Computed values

We ran scalar-relativistic CCSD(T) on an isolated neutral V–Bi atom pair (lowest-energy state found, zero impact parameter, as a function of c.m. collision energy) (remark: not checked against measurements; lacks spin-orbit coupling, which matters here) and found that its minimum approach distance at an energy of 1 eV is 2.033 Å, its minimum approach distance at an energy of 3 eV is 1.924 Å, its minimum approach distance at an energy of 10 eV is 1.720 Å, its minimum approach distance at an energy of 100 eV is 1.175 Å and its minimum approach distance at an energy of 300 eV is 0.902 Å.
When Si–N bond cleavage in the silicon nitride cluster model Si(NH₂)₃-NHSiH₃ by HF with acetic acid in aqueous solution (with 3 extra water molecules treated explicitly, 1 mol L⁻¹ preassembled etchant, via an associative pathway) is calculated with ωB97M-V/SMD//B3LYP-D4 (remark: this method missed its lab check), the electronic energy of the post-reaction complex with respect to the separated reactants is -170.8 kJ mol⁻¹.
We ran CCSD(T)//ωB97X-D3(BJ) on the gas-phase EI fragmentation pathway AlH(AsH₃) + e⁻ → [AlH]⁺ + AsH₃ + 2e⁻ (remark: not checked against measurements; the neutral has a lower form) and found that its thermodynamic energy threshold E_thr at 0 K is 8.43 eV.
When a C atom (in CH3O3S, which has no bond to the surface; bonded to 3 H and S) of reacted MeSO3H (split into CH3O3S (with no bond to the surface) and H (on N)) on β-Si₃N₄ (0001) facet functionalized with NH₂ at 6.0/nm² and NH at 6.0/nm² (areal coverage of 0.67 per square nanometer) is calculated with r2SCAN ΔSCF on r2SCAN+rVV10 geometries (remark: its lab check passed, but had no case like this; other products may be lower), the C 1s core-electron binding energy (CEBE) from the adsorbate-free substrate's vacuum level on a scale anchored to one measured line is 289.56 eV.
When the reaction O-H* + SiMe3(NMe2) → O-SiMe3* + HNMe2 (first ligand exchange) on 4H-SiC(0001), with one OH on each top Si atom (0.98 nm² slab cell) is calculated with r2SCAN+rVV10 (remark: on the hexagonally stacked one of this polytype's two terraces), the ZPE shift of the forward reaction barrier, from the adsorbed state is 0.03 eV, the zero-point vibrational energy (ZPVE) correction to the TS energy, relative to the separated reactants is 0.02 eV, the ZPE shift of the initial-state adsorption energy (before reaction) is 0.00 eV and the zero-point vibrational energy (ZPVE) correction to the reaction energy between separated reactants and separated products is 0.03 eV.
When vacancy-compensated Ge-doped rocksalt Al₀.₇₅Sc₀.₂₅N (Ge on 12.5% and vacancies on 4.17% of all cation sites) (zero pressure, one Al₂₈Sc₁₂Ge₆N₄₈ SQS) is calculated with r2SCAN+rVV10, the Q_Bader(Al), mean is 2.53 e, the Q_Bader(Sc), mean is 1.90 e, the Q_Bader(Ge), mean is 2.08 e and the Q_Bader(N), mean is -2.21 e.
When interstitial Ti in HfO2 in P42/nmc is calculated with DD-RSH-CAM (remark: a lower state may be missing; less sure for a partly filled d or f shell; this method missed its lab check), the transition level (3+/4+) above Ev is 3.93 eV, the transition level (3+/4+) below Ec is 3.39 eV, the triple donor level (2+/3+) above Ev is 4.40 eV, the triple donor level (2+/3+) below Ec is 2.92 eV, the double donor level (+/2+) above Ev is 5.29 eV and the double donor level (+/2+) below Ec is 2.02 eV.
When the gas-phase dissociative ionization e⁻ + tmeda → (CH3)2NCH2CH2 + NMe2⁺ + 2 e⁻ (parent molecule: tetramethylethylenediamine) is calculated with r2SCAN-D4//ωB97X-D3(BJ) (remark: a ground state's spin is unsure; the ion is taken intact, though it has a lower isomer), the thermodynamic energy threshold E_thr at 0 K is 11.46 eV.
When tetrakis(dimethylamido)molybdenum adsorbed on bare C54-TiSi2(001) (1.57 nm² cell) is calculated with RPBE//r2SCAN+rVV10 (remark: not checked against measurements; the slab has a lower form), the adsorption energy of the intact molecule, negative when bound is -0.92 eV.
We ran r2SCAN+rVV10 on a C atom (bonded to H and 2 C; one of 3 alike) of intact adsorbed pyridine on hydroxylated monoclinic ZrO₂ (-111) facet with 4.5 μ-OH groups per nm² (areal coverage of 0.75 per square nanometer) and found that its C-H bond distance is 1.08 Å, its lower end of the C–C bond-length range is 1.38 Å, its length of the longest carbon–carbon bond is 1.39 Å and its height relative to the topmost heavy atom of the surface before adsorption is 3.0 Å.
We ran PBEsol on r2SCAN+rVV10 geometries on a free-standing (0001) film of 5 cation layers cut from layered hexagonal (P63/mmc) GaN (bare slab, Miller indices for a 3.3 × 3.3 × 4.7 Å cell) (remark: not checked against measurements) and found that its surface energy γ (mean of both faces) is 0.40 J m-2, its total energy with respect to the bulk wurtzite structure (space group P63mc) is 565.2 meV per cation, its energy of the crystal that it was cut from relative to the bulk wurtzite (P63mc) phase is 470.8 meV per cation and its vacuum-level difference ΔE_vac between the two sides (absolute value) is 0.01 eV.
We ran LAK + Boltzmann transport with a constant mean free path on rutile PtO2 in P42/mnm (r2SCAN structure) (remark: the same calculation in r2SCAN missed its lab check; it has a gap, or nearly one, in some functional, so may be no metal; the lattice has imaginary phonons at 295 K in one or more functionals; a component's sign depends on the scattering that is assumed) and found that its low-field Hall coefficient R0 for H ∥ a at T = 295 K is -42.1 ×10⁻¹⁰ m³/C, its ordinary weak-field Hall coefficient at 295 K with the field along the c axis (negative for electron-like carriers) is 1.50 ×10⁻¹⁰ m³/C and its low-field ordinary Hall constant at 295 K, averaged over field directions (positive if hole-like) is -27.6 ×10⁻¹⁰ m³/C.